First-principles data

amorphous Si3N4 functionalized with NH2 (4.3/nm²) and NH (4.3/nm²), etch step (*N)2Si(OH)2 + H2O(g) + H2O(g) → (*N)Si(OH)3 + *NH + H2O(g) (H2O breaking the Si-N back bond, with a second H2O as the proton's relay; once the site has reacted with 1 H2O), Si site with initial bond lengths Si-O 1.63, 1.66 Å and Si-N 1.75, 1.79 Å, breaking the 1.75 Å bond, 1.16 nm² cell by HSE06-D3(BJ)//r²SCAN+rVV10 (remark: not checked against measurements; its edge-sharing tetrahedra may be unusually reactive; one patch of a glass that a learned potential made; one site of one small amorphous model; the surface is metastable, as it has a lower form) → net energy change from isolated reactants to isolated products 0.45 eV, relative energy of the adsorbed product state (separated reactants = 0) 0.11 eV
SiH2(CH3)2 + BH3 → SiH3CH3 + BH2CH3 (gas-phase ligand exchange) by PBE0-D3(BJ)//ωB97X-D3(BJ) (remark: not checked against measurements) → enthalpy barrier at 298 K with respect to the free reactants on the singlet potential energy surface 31.1 kJ mol⁻¹
4H-silicon carbide (P63mc, hexagonal), complex formed by a Mg atom occupying a Si lattice site and C on the Si site, 4H polytype, charge +1, spin 3/2, on the hexagonal site of Si and the quasi-cubic site of Si, about Cs symmetry, nucleus: C with 3 Si at 1.86 Å and 1 Mg at 2.24 Å, 5.23 Å from the atom with the most spin by DD-PBE0 on HSE06 geometries → carbon-13 contact hyperfine coupling 14.7 MHz, dipolar ¹³C hyperfine coupling constant T (A∥ = a_iso + 2T) 11.9 MHz, spin density integrated over the atom's Voronoi cell 0.388 electrons
titanium disilicide (Fddd, orthorhombic), isolated [001] nanowire with a diameter of 0.43 nm, made, crystal axes a, b, c in increasing length, each repeating unit containing 9 atoms as Ti3Si6 by r²SCAN (remark: partly reconstructed from the ideal cut; magnetic here, unlike the bulk, perhaps spuriously) → average relaxation-induced bond strain with respect to the ideal as-cut geometry -0.9 %, maximum internuclear distance across the wire 3.4 angstrom